Sr₄AgScTe₂O₁₂ in P1̄ | HSE06 hybrid DFT | theoretical band gap with SOC: 3.10 eV
NbRh3 in P63/mmc | r2SCAN meta-GGA | modulus of rigidity: 151 GPa | Young's modulus E: 383 GPa
zinc blende CdS | HSE06 hybrid DFT | net magnetization: 0.00 μB per atom
Ba₃BiAs₃ in P2₁3 | HSE06 hybrid DFT | theoretical minimum vertical gap between the valence and conduction bands: 1.58 eV
Li₅AuO₄ in C2/m | r2SCAN meta-GGA | theoretical density: 4.83 g/cm^3 | decomposition energy ΔEd (compound minus competing phases): -16 meV atom⁻¹ | cohesive energy (E_coh): 3.93 eV per atom
FeNiP₆ in C2/m | HSE06 hybrid DFT | theoretical electronic band gap: 0.00 eV
Ni₆PtGa in Fm3̄m | r2SCAN meta-GGA | cell volume per atom: 11.5 Å3/atom
Tl₂Zr₄Te₅ in P3m1, (0001) surface plane, alternative slab cut | r²SCAN+rVV10 | surface formation energy: 0.50 J/m^2